Simulation summary

When Ni migration by the vacancy mechanism in hcp Ru [P63/mmc] (path: the lowest for long-range travel, on Ru's site, paired with a vacancy of Ru) is calculated with DFT (PBEsol) (remark: a rival form or path lies close; this method missed its lab check), the lowest principal value of the saddle's elastic dipole less the ground state's orientation average (positive if it expands the crystal) is -0.7 eV, the middle principal value of the saddle's elastic dipole less the ground state's orientation average (positive if it expands the crystal) is 0.1 eV and the highest principal value of the saddle's elastic dipole less the ground state's orientation average (positive if it expands the crystal) is 11.6 eV. We ran HSE06 hybrid DFT on diffusion of the F(O)-V(O) complex in hexagonal lanthanum(III) oxide (path: the lowest for long-range travel within one plane, charge +3) (remark: the pair may not be bound; a rival form or path lies close; not checked against measurements) and found that its lowest principal value of the saddle's elastic dipole less the ground state's orientation average (positive if it expands the crystal) is 0.4 eV, its middle principal value of the saddle's elastic dipole less the ground state's orientation average (positive if it expands the crystal) is 3.9 eV and its highest principal value of the saddle's elastic dipole less the ground state's orientation average (positive if it expands the crystal) is 5.2 eV. We ran HSE06 hybrid DFT on diffusion of the F(O)-V(O) complex in monoclinic hafnium dioxide [P2₁/c] (path: the lowest for long-range travel within one plane, charge +1) (remark: a rival form or path lies close; not checked against measurements) and found that its lowest principal value of the saddle's elastic dipole less the ground state's orientation average (positive if it expands the crystal) is -7.8 eV, its middle principal value of the saddle's elastic dipole less the ground state's orientation average (positive if it expands the crystal) is -0.5 eV and its highest principal value of the saddle's elastic dipole less the ground state's orientation average (positive if it expands the crystal) is 5.7 eV. We ran RPBE on diffusion of the Sn(Ti)-V(Ti) complex in rock-salt titanium mononitride (path: the lowest for long-range travel) (remark: a rival form or path lies close; not checked against measurements) and found that its lowest principal value of the saddle's elastic dipole less the ground state's orientation average (positive if it expands the crystal) is 4.9 eV, its middle principal value of the saddle's elastic dipole less the ground state's orientation average (positive if it expands the crystal) is 7.3 eV and its highest principal value of the saddle's elastic dipole less the ground state's orientation average (positive if it expands the crystal) is 24.7 eV. When diffusion of interstitial Ag in ordered Hf₀.₅Zr₀.₅O₂ [Pc] (an ordered alloy, path: the lowest for long-range travel along one line, charge +1) is calculated with HSE06 hybrid DFT (remark: a rival form or path lies close; not checked against measurements), the lowest principal value of the saddle's elastic dipole less the ground state's orientation average (positive if it expands the crystal) is -11.6 eV, the middle principal value of the saddle's elastic dipole less the ground state's orientation average (positive if it expands the crystal) is 2.5 eV and the highest principal value of the saddle's elastic dipole less the ground state's orientation average (positive if it expands the crystal) is 21.3 eV. We ran DFT (PBEsol) on diffusion of interstitial Ag in CuAu-I ordered In₀.₅Ga₀.₅As [P4̄m2] (an ordered alloy, path: the lowest for long-range travel, charge +1) (remark: a rival form or path lies close; not checked against measurements) and found that its lowest principal value of the saddle's elastic dipole less the ground state's orientation average (positive if it expands the crystal) is -0.4 eV, its middle principal value of the saddle's elastic dipole less the ground state's orientation average (positive if it expands the crystal) is 1.5 eV and its highest principal value of the saddle's elastic dipole less the ground state's orientation average (positive if it expands the crystal) is 2.8 eV. When diffusion of interstitial As in sinoite (disilicon dinitride oxide) (path: the lowest for long-range travel along one line, charge -1) is calculated with r2SCAN meta-GGA (remark: a rival form or path lies close; not checked against measurements), the lowest principal value of the saddle's elastic dipole less the ground state's orientation average (positive if it expands the crystal) is -0.2 eV, the middle principal value of the saddle's elastic dipole less the ground state's orientation average (positive if it expands the crystal) is 6.2 eV and the highest principal value of the saddle's elastic dipole less the ground state's orientation average (positive if it expands the crystal) is 19.4 eV. We ran DFT (PBEsol) on As migration by the vacancy mechanism in beta-Si3N4 [P63/m] (path: the lowest for long-range travel along one line, on N's site, paired with a vacancy of N, charge +1) (remark: not checked against measurements) and found that its lowest principal value of the saddle's elastic dipole less the ground state's orientation average (positive if it expands the crystal) is -6.8 eV, its middle principal value of the saddle's elastic dipole less the ground state's orientation average (positive if it expands the crystal) is 5.0 eV and its highest principal value of the saddle's elastic dipole less the ground state's orientation average (positive if it expands the crystal) is 12.0 eV. When diffusion of interstitial F in niobium metal (Nb) [Im3̄m] (path: the lowest for long-range travel) is calculated with RPBE (remark: an unconfirmed saddle; the same calculation in PBEsol missed its lab check), the lowest principal value of the saddle's elastic dipole less the ground state's orientation average (positive if it expands the crystal) is 0.3 eV, the middle principal value of the saddle's elastic dipole less the ground state's orientation average (positive if it expands the crystal) is 2.7 eV and the highest principal value of the saddle's elastic dipole less the ground state's orientation average (positive if it expands the crystal) is 2.7 eV. When diffusion of the Si(Ti)-V(Ti) complex in α-titanium [P6₃/mmc] (path: the lowest for long-range travel within one plane) is calculated with RPBE (remark: a rival form or path lies close; the same calculation in PBEsol missed its lab check), the lowest principal value of the saddle's elastic dipole less the ground state's orientation average (positive if it expands the crystal) is -0.7 eV, the middle principal value of the saddle's elastic dipole less the ground state's orientation average (positive if it expands the crystal) is -0.4 eV and the highest principal value of the saddle's elastic dipole less the ground state's orientation average (positive if it expands the crystal) is 8.3 eV. We ran DFT (PBEsol) on diffusion of interstitial Ni in α-aluminium oxide (path: the lowest for long-range travel, charge 0) (remark: not checked against measurements) and found that its lowest principal value of the saddle's elastic dipole less the ground state's orientation average (positive if it expands the crystal) is -1.5 eV, its middle principal value of the saddle's elastic dipole less the ground state's orientation average (positive if it expands the crystal) is 7.6 eV and its highest principal value of the saddle's elastic dipole less the ground state's orientation average (positive if it expands the crystal) is 16.7 eV. We ran HSE06 hybrid DFT on diffusion of interstitial Be in 4H-silicon carbide (path: the lowest for long-range travel within one plane, charge +2) (remark: not checked against measurements) and found that its lowest principal value of the saddle's elastic dipole less the ground state's orientation average (positive if it expands the crystal) is -0.4 eV, its middle principal value of the saddle's elastic dipole less the ground state's orientation average (positive if it expands the crystal) is 2.5 eV and its highest principal value of the saddle's elastic dipole less the ground state's orientation average (positive if it expands the crystal) is 8.9 eV. When diffusion of the Hf(Ga)-V(Ga) complex in beta-gallia [C2/m] (path: the lowest for long-range travel along one line, charge -2) is calculated with r2SCAN meta-GGA (remark: depends on the cell's size; not checked against measurements), the lowest principal value of the saddle's elastic dipole less the ground state's orientation average (positive if it expands the crystal) is -7.2 eV, the middle principal value of the saddle's elastic dipole less the ground state's orientation average (positive if it expands the crystal) is -0.2 eV and the highest principal value of the saddle's elastic dipole less the ground state's orientation average (positive if it expands the crystal) is 16.7 eV. When diffusion of interstitial Zn in wurtzite aluminum nitride (path: the lowest for long-range travel within one plane, charge 0) is calculated with HSE06 hybrid DFT (remark: a rival form or path lies close; not checked against measurements), the lowest principal value of the saddle's elastic dipole less the ground state's orientation average (positive if it expands the crystal) is -1.3 eV, the middle principal value of the saddle's elastic dipole less the ground state's orientation average (positive if it expands the crystal) is 1.7 eV and the highest principal value of the saddle's elastic dipole less the ground state's orientation average (positive if it expands the crystal) is 5.1 eV. When diffusion of interstitial Ti in wurtzite gallium(III) nitride (path: the lowest for long-range travel within one plane, charge +2) is calculated with DFT (PBEsol) (remark: a change of spin could lower the barrier; the supercell may bias an open shell's anisotropy; not checked against measurements), the lowest principal value of the saddle's elastic dipole less the ground state's orientation average (positive if it expands the crystal) is -1.1 eV, the middle principal value of the saddle's elastic dipole less the ground state's orientation average (positive if it expands the crystal) is 9.1 eV and the highest principal value of the saddle's elastic dipole less the ground state's orientation average (positive if it expands the crystal) is 16.4 eV. We ran DFT (PBEsol) on diffusion of interstitial Be in monoclinic zirconium oxide [P2₁/c] (path: the lowest for long-range travel along one line, charge +2) (remark: not checked against measurements) and found that its lowest principal value of the saddle's elastic dipole less the ground state's orientation average (positive if it expands the crystal) is -4.7 eV, its middle principal value of the saddle's elastic dipole less the ground state's orientation average (positive if it expands the crystal) is 3.1 eV and its highest principal value of the saddle's elastic dipole less the ground state's orientation average (positive if it expands the crystal) is 9.0 eV.